Compound	Space group	Case	Theory	Remark	Result
fluorinated m-ZrO₂(1̄11) with 18.0 F/nm²	-	reaction Zr* + 4 F* + 4 HCOOH(g) → Zr vacancy + Zr(HCOO)4(g) + 4 HF(g) at a top Zr atom (originally bonded to 6 F; already out on the surface, 6.4 Å from its lattice site), with surface reconstruction, 1.33 nm² surface cell	HSE06-D3(BJ)//r2SCAN+rVV10	r2SCAN+rVV10 missed its lab check on which materials etch; the last uptake includes an O atom's return to its site; the surface has many rebuilt forms, and lower ones may exist; the surface is metastable, as it has a lower form	total reaction energy per atom removed 3.35 eV
Si diffusion along the coincidence interface of Rh(111) with O-terminated α-quartz SiO2(0001)	-	matched at 13:4 surface cells, rotated by 13.9°, SiO2 strained by -1.5% and -1.5%	r2SCAN	this method missed its lab check; an idealized interface; metastable, as the host can rebuild around the defect	relative stability of the Si interstitial/interstitialcy (energy above the lowest-energy Si state there) 1.45 eV
gas-phase TS for protolytic formation of IrF₄I₂ from IrF₅I and HI with release of HF	-	quartet path, step 1 of 2	ωB97X-D3(BJ)	-	imaginary frequency magnitude 154 1/cm; length of the additional F-I bond between the two reactants 2.32 angstrom; F–I Mayer BO (additional inter-reactant bond) 0.41; q_Hirshfeld (first reactant fragment) -0.53 e; integrated spin density on the atoms of reactant 1 2.27
OH-terminated amorphous InGaZnO₄ (6.9 OH nm⁻²)	-	C atom (bonded to 3 H and In; C-In 2.18 Å) of intact adsorbed (3-dimethylaminopropyl)dimethylindium, surface coverage 0.86 nm⁻²	r2SCAN ΔSCF on r2SCAN+rVV10 geometries	its lab check passed, but had no case like this; one small patch, and a learned potential made the glass; the surface is metastable, as it has a lower form; partly dissociated, with a bond stretched by over 18%; a bond of the surface opens	C 1s binding energy (referenced to the vacuum level of the adsorbate-free surface, calibrated to one measured line) 288.13 eV
reaction HfCp2Cl2* → Hf(cyclo[CCHCHCHCH])CpCl2* + H* on Si-terminated HfSi(210) (axes b < c < a)	-	-	optB88-vdW//rev-vdW-DF2	this method puts whole depositions too far uphill; an adsorbate's ring lies on the surface, and has nearly left its metal	ΔE_rxn (species adsorbed separately) 0.11 eV
single Si_Ti substitution 4.2 Å below the (100) surface of TiN	-	-	BEEF-vdW on rescaled rev-vdW-DF2 geometries	the same calculation in rev-vdW-DF2 missed its lab check on pure metals; run without spin, though it may be magnetic	E_sub (Si replacing Ti, solid Si and Ti as references) 3.76 eV
adsorbate-free Co(0001) surface	-	ordered monolayer of the phosphonic acid C12H24F3O3P (R-PO(OH)2 → RPO3H* + ½ H2, R = 12,12,12-trifluorododecyl), 3.17 molecules per square nanometre, with 1 in the computational cell	rev-vdW-DF2	not checked against measurements; uncertain by about 0.2 μB	adsorption-induced change in the spin magnetic moment of the ferromagnetic slab 0.1 μB per molecule
SiH₃Cl adsorbed on a MnP-type RhSi(011) slab (axes b < a < c), Si-terminated and precovered with 20.2 Rh per nm²	-	slab area 1.58 × 10⁻¹⁴ cm² per cell	r2SCAN+rVV10//rev-vdW-DF2	the same calculation in rev-vdW-DF2 missed its lab check on clean surfaces; an adsorbed state may be short-lived; it may split as it lands	adsorption energy E_ads (negative = bound) -0.81 eV
luzonite Ga3AlAs4	P-43m	Bi on Al's site, an ordered alloy, with the pure elements as reservoirs	rev-vdW-DF2 with HSE06 band edges	not checked against measurements	ΔHf (EF = E_VBM + Eg/2) 2.85 eV; stable charge state q at midgap EF 1 e
zinc-blende GaAs	F-43m	Sn on Ga's site next to a vacancy of Ga, in its lowest form at each charge	r2SCAN	-	lowest principal elastic dipole moment at charge 0 (positive sign: defect expands the lattice) -3.7 eV; median of the three elastic dipole tensor eigenvalues for the defect with charge 0 (positive when the crystal tends to expand) -2.9 eV; elastic dipole tensor, max. principal value (q = 0, > 0 for expansion) 2.1 eV
the reaction TaBr5* → TaBr4* + Br* on Si-terminated TaSi2(10-12) precovered with 13.8 H per nm²	-	1.53 nm² cell	optB88-vdW//rev-vdW-DF2	the same calculation in rev-vdW-DF2 missed its lab check on clean surfaces' barriers; it binds differently on the clean surface	transition-state energy relative to that on the clean surface, both referenced to the gas phase 1.32 eV
Mo	Im3̄m, cubic	tantalum atoms randomly occupying molybdenum lattice sites, c = 12.0/100 per lattice site	r2SCAN on PBEsol geometries	-	g(EF), electronic density of states per atom at the Fermi level 0.46 states/(eV atom)
MgZn3Se4	P-43m	Cu on Zn's site, an ordered alloy, with the pure elements as reservoirs	HSE06	not checked against measurements	ΔHf (EF = E_VBM + Eg/2) 1.47 eV; stable charge state q at midgap EF -1 e; defect formation energy at the valence band maximum (q = 0) 1.91 eV; defect formation energy at the valence band maximum (q = -1) 2.79 eV
individual vanadium atom adsorbed on Si(111) whose outermost atoms are each terminated by one chlorine atom	-	-	rev-vdW-DF2	the same calculation in r2SCAN+rVV10 missed its lab check on metal adatoms; the adatom is metastable, as it's lower once it enters or rearranges the surface	atomic adsorption energy with respect to the isolated atom (negative means binding) -3.142 eV
otherwise uncovered (110) surface of AlSb	-	reaction C2H5* → H* + C2H4(g) (β-hydride elimination; the group's β H atom goes to a surface Sb atom that is bonded to its site) at two bonded surface atoms (Al-C2H5 and bare Sb), slab model with a 1.61 nm² lateral cell	r2SCAN+rVV10	-	Bader net atomic charge on the reacting Sb atom, transition state -1.15 e; Bader net atomic charge on the reacting Al atom, transition state 1.96 e; Bader net atomic charge on the reacting H atom, transition state -0.18 e
gaseous GeH2(vinyl)	-	name: dihydrido(vinyl)germanium	binary-encounter-Bethe (BEB) theory on G0W0 levels//ωB97X-D3(BJ)	not checked against measurements	total electron-impact ionization cross section at 70 eV 9.91 Å²; total electron-impact ionization cross section at 100 eV 9.30 Å²; total electron-impact ionization cross section at 200 eV 7.00 Å²; total electron-impact ionization cross section at 500 eV 3.95 Å²; total electron-impact ionization cross section at 1000 eV 2.35 Å²
amorphous ternary oxide containing indium and gallium in a mole ratio of 2 to 1	-	O atom (of a hydroxyl; neighbours In at 2.13 Å (which has 6 O), In at 2.16 Å (6 O); H at 0.985 Å; 0.98 Å from the defect) at interstitial H (charge +1; as a hydroxyl; nearest metals In at 2.5 Å, In at 2.6 Å, In at 2.7 Å, In at 2.7 Å and Ga at 3.2 Å), convolved with a 1 eV broadening function, energies calibrated on the observed peak of ZnO	r2SCAN with half a core hole	such values missed their lab check; a learned potential made the glass	rising-edge energy at 0.25 Mb in the O K-edge absorption spectrum 533.08 eV; O K-edge absorption centroid position in the 528–548 eV window 539.93 eV; location of the 1st of 2 maxima in the O K-edge absorption cross-section 535.0 eV; O K-edge absorption peak energy (2nd of 2 peaks) 540.1 eV
alpha-Ga₂O₃	R3̄c, rhombohedral	Re_Ga defect	DD-RSH-CAM	-	ZPL position for electron capture by a center of charge +2 3.11 eV; reorganisation energy λ for electron capture by a centre of charge +2 1.14 eV; average phonon energy for electron capture in charge state +2 86 meV; lower bound on the Huang–Rhys factor S for electron capture in charge state +2 13.3; classical activation energy for non-radiative electron capture by a centre of charge +2 0.86 eV; luminescence band maximum for radiative capture of an electron by the defect with charge +2 1.97 eV
SnF₄ (001)	-	reaction Sn(NH2)2* + F* + NH3(g) → Sn(NH2)3* + HF(g) at a top Sn atom (originally bonded to 6 F), periodic surface cell, 1.65 nm² in area	HSE06-D3(BJ)//r2SCAN+rVV10	not checked against measurements	ΔE of ligand uptake -0.01 eV
amorphous ternary oxide containing indium and zinc in a mole ratio of 2 to 1	-	O atom (bonded to 4 In; to 3 In without the defect; 3.67 Å from the defect) at an O vacancy holding one H (charge -1; as H on metal; the missing O was bonded to 2 In and 2 Zn; nearest metals Zn at 2.1 Å, Zn at 2.2 Å, In at 2.5 Å, In at 2.5 Å and In at 3.2 Å)	HSE06 on r2SCAN geometries	such values missed their lab check; a learned potential made the glass; the structure isn't a minimum in HSE06; it may ionize in a larger cell; metals trap two of the electrons, and in HSE06 such forms are almost never as stable as charge +1; includes a lasting rearrangement of the glass	¹⁷O quadrupolar coupling constant C_Q 2.99 MHz
(110)-oriented aluminum with 8.9 × 10¹⁴ fluorine atoms/cm² added to its bare surface	-	recoil ejection of AlF from the surface, AlF kicked as a unit along the outward surface normal, shared ligands included, bound by 7 Al-Al and 1 F-Al bonds, Al 4.31 Å below the topmost atom, 0.90 nm² supercell, T = 0 K, one 6.032 eV recoil trajectory	r2SCAN molecular dynamics	-	upward displacement of the AlF after 10.34 fs 0.50 angstrom; upward displacement of the AlF after 25.31 fs 1.07 angstrom; upward displacement of the AlF after 43.96 fs 1.56 angstrom; upward displacement of the AlF after 69.39 fs 2.04 angstrom; upward displacement of the AlF after 102.06 fs 2.52 angstrom; upward displacement of the AlF after 144.56 fs 3.01 angstrom
amorphous In-Ga-Zn oxide (In:Ga:Zn = 1:4:1)	-	O atom (bonded to 3 Ga and 1 Zn at 1.85 to 2.17 Å), defect-free, quenched sample 7	r2SCAN with semicore states	such values missed their lab check; a learned potential made the glass	¹⁷O quadrupolar coupling constant C_Q -2.41 MHz
gaseous Ru(OOH)F4	-	-	r2SCAN-D4//ωB97X-D3(BJ)	-	E(S = 1/2) − E(S = 3/2) 8.8 kJ mol⁻¹
α-cristobalite SiO₂ (101) with silanol number αOH = 4.9 nm⁻² (single silanols)	-	O atom (in C7H9O3Ru; bonded to 2 O) of the adsorbed product of the step O-Ru(EtCp)* + O3 → O-Ru(EtCpO3)* (earlier: Ru(EtCp)(dmpd) binds at O-H and loses dmpd as Hdmpd; dmpd = 2,4-dimethylpentadienyl), surface coverage 0.61 nm⁻²	r2SCAN ΔSCF on r2SCAN+rVV10 geometries	not checked against measurements; the product may have lower forms	initial-state part of the O 1s shift (relative to O bonded to 2 O in gaseous O3) -4.74 eV